Calculated properties

- Ca3LaY3Te8 (space group R-3m), neutral Te-on-Ca antisite, 30-atom cell: r²SCAN+D3(BJ)-ATM (remark: doubtful: the cell, or its vacuum, may be too small for this result) density of states within about 0.4 eV of the Fermi energy 0.245 states/eV per atom
- Ni$_{2}$BaAs$_{2}$O$_{8}$ (space group R$\bar{3}$), substitutional aluminum on the nickel site, site fraction 1/8: PBEsol+DMFT highest long-lived on-site d-electron moment in the paramagnetic (PM) phase 1.888 Bohr magnetons, maximum short-time (τ = 0) d-shell moment 1.919 Bohr magnetons
- K$_{5}$RbP$_{2}$ (space group P3m1), substitutional germanium on the phosphorus site (next to 8 K and 3 Rb), site fraction 1/6: DFT (PBEsol) (remark: doubtful: the moment doesn't fit the electron count, so bands are partly filled on this k-mesh) net magnetic moment of the simulation cell (spin only) 1.111 Bohr magnetons, largest local spin magnetic moment μ$_{spin}$ 0.538 Bohr magnetons
- Rh$_{6}$HfGe$_{3}$P (space group P$\bar{6}$m2), neutral interstitial hydrogen, pure-element reservoirs, 33-atom supercell: DFT (r2SCAN) defect formation energy 0.55 eV